r2SCAN meta-GGA predicts that TiPt5P [P4/mmm] has a length of lattice vector a of 3.931 Å and a lattice parameter c of 6.884 Å.

r2SCAN meta-GGA predicts that Ge substituting for Al in Y4RhAl [F-43m] (1 in 4) has a length of lattice vector a of 13.50 Å, an avg. dopant–NN distance (12 neighbors) of 3.269 Å and a relative change in volume per atom of -0.510 %.

r²SCAN+D3(BJ) predicts that Bi3Sb3Se2Te7 [P3m1] has a length of lattice vector a of 4.283 Å and a lattice parameter c of 30.70 Å.

DFT (PBEsol) gives a substitutional S impurity at the O site (next to 1 Nb) in ordered LiTa0.5Nb0.5O3 [Pmm2] (1 in 18) a length of lattice vector a of 3.853 Å, a b of 7.747 Å, a lattice parameter c of 4.284 Å, an avg. dopant–NN distance of 2.258 Å and a relative change in volume per atom of 3.541 %.

r2SCAN meta-GGA predicts that Lu substituting for Sc in La2ScAlO6 [P21/c] (1 in 4) has a length of lattice vector a of 5.575 Å, a b of 5.581 Å, a lattice parameter c of 9.634 Å, an avg. dopant–NN distance (6 neighbors) of 2.157 Å and a relative change in volume per atom of 1.479 %.

r2SCAN meta-GGA gives ordered Cd0.75Hg0.25Se0.5Te0.5 [Pm] a length of lattice vector a of 7.780 Å, a b of 4.502 Å and a lattice parameter c of 7.788 Å.

r2SCAN meta-GGA predicts that a substitutional Sn impurity at the Bi site in Ni5GaBi [P4/mmm] (1 in 4) has a length of lattice vector a of 3.585 Å, a lattice parameter c of 7.250 Å, an avg. dopant–NN distance (8 neighbors) of 2.608 Å and a relative change in volume per atom of -0.912 %.

r2SCAN meta-GGA predicts that a substitutional Mn impurity at the Fe site in Rh2O3(II)-type Fe2O3 (1 in 16) has a length of lattice vector a of 7.404 Å, a b of 5.078 Å, a lattice parameter c of 5.226 Å and a relative change in volume per atom of -1.959 %.

r2SCAN meta-GGA gives a substitutional As impurity at the N site (next to 2 Mg and 4 Zr) in MgZr3N4 [I4/mmm] (1 in 20) a length of lattice vector a of 4.569 Å, a lattice parameter c of 9.267 Å, an avg. dopant–NN distance (6 neighbors) of 2.485 Å and a relative change in volume per atom of 3.598 %.

r2SCAN meta-GGA predicts that a substitutional O impurity at the C site in ordered Nb2CSi0.5Ge0.5 [P-6m2] (1 in 8) has a length of lattice vector a of 3.262 Å, a lattice parameter c of 12.29 Å, an avg. dopant–NN distance (6 neighbors) of 2.255 Å and a relative change in volume per atom of 0.066 %.

r2SCAN meta-GGA predicts that Cu substituting for Ni in HfNi2As2 [P-3m1] (1 in 12) has a length of lattice vector a of 3.944 Å, a lattice parameter c of 5.901 Å, an avg. dopant–NN distance (4 neighbors) of 2.364 Å and a relative change in volume per atom of 0.509 %.

r2SCAN meta-GGA gives a substitutional Mn impurity at the Zn site (site 2 of 3) in Cd3Zn3Se2Te4 [P3m1] (1 in 9) a length of lattice vector a of 4.373 Å, a lattice parameter c of 21.71 Å, an avg. dopant–NN distance (4 neighbors) of 2.727 Å and a relative change in volume per atom of 0.613 %.